- β-Si$_3$N$_4$(0001) surface with 6.0 NH$_2$/nm² and 6.0 NH/nm², reaction N-H* + Zr(OMe)4 → N-Zr(OMe)3* + MeOH (first ligand exchange), 1.50 nm² cell: r²SCAN+rVV10 post-reaction bond distance R(Zr-N) of the newly formed bond 2.07 angstrom